First-principles data

C2 on the Al/Co-terminated (110) surface of CoAl / RPBE//rev-vdW-DF2 (remark: the same calculation in rev-vdW-DF2 missed its lab check; the program warned about an electronic state) / formation energy (against CH4(g) and H2(g)): 4.10 eV
monoclinic HfO$_2$ [P2$_1$/c], interstitial hydrogen atom paired with an oxygen vacancy defect, in its lowest form at each charge / HSE06 (remark: not checked against measurements) / relaxation volume (charge -2, Fermi level at the valence band top): 2.4 Å³ / relaxation volume (charge -2, Fermi level at the conduction band bottom): 2.3 Å³